Calculated properties

DFT-HSE06 gives (Sn_WV_Se) pair in suspended monolayer 2H-WSe$_2$ (remark: a lower bound, as the guest's own compounds aren't counted; not checked against measurements) a defect formation energy in the neutral charge state, W-rich limit, α-Sn reference of 5.26 eV and a defect formation energy in the neutral charge state, Se-rich limit, α-Sn reference of 4.29 eV.
r2SCAN+rVV10 predicts that S-substitutional Ge in freestanding ML 2H-MoS$_2$ (remark: a lower bound, as the guest's own compounds aren't counted; not checked against measurements) has a defect formation energy in the neutral charge state, Mo-rich limit, bulk diamond-cubic Ge as the Ge reservoir of 2.07 eV and a defect formation energy in the neutral charge state, S-rich limit, bulk diamond-cubic Ge as the Ge reservoir of 3.45 eV.